According to r2SCAN+rVV10, Zr2La2O5Te2 in I4/mmm has a mean electron mass of 0.79 m_e. At the DFT (PBEsol) level, K3LuBr6 in C2/m shows a mean electron mass of 0.37 m_e. At the hybrid DFT (HSE06) level, ScAcAg2Se4 in P2/m shows a mean electron mass of 0.53 m_e. At the DFT (r2SCAN) level, ordered Ba0.25Sr0.25Ca0.5O in Cmmm (remark: doubtful) shows a mean electron mass of 0.57 m_e. According to DFT-LDA, Ga2InP2As in Imm2 has a mean electron mass of 0.06 m_e. At the vdW-DF2 level, ScInO3 in Pmn21 shows a mean electron mass of 0.30 m_e. According to DFT (PBEsol), ordered Cd0.6Mg0.4Se0.2Te0.8 in R3m has a mean electron mass of 0.11 m_e. At the GFN1-xTB (tight binding) level, CdCu2I4 in P-42m shows a mean electron mass of 0.21 m_e.